Li6LaAs3 in R3m (temperature: 1200) was studied in PET-MAD, where its spread in axial thermal expansivity (largest minus smallest) from 300 to 1200 K, by molecular dynamics with a foundation-model potential equals 8.6 10⁻⁶/K.